With DFT-r2SCAN, we obtain for AgAl2Cr [P4mm] a formation energy of -0.11 eV per atom. With DFT-r2SCAN, we obtain for BSc4 [P-3m1] a formation energy of -0.24 eV per atom. Calculations on Bi3Pd2SrY [Pmm2] with DFT-r2SCAN yield a formation energy of -0.77 eV per atom. Calculations on FeMn [Cmmm] with DFT-r2SCAN yield a formation energy of 0.05 eV per atom.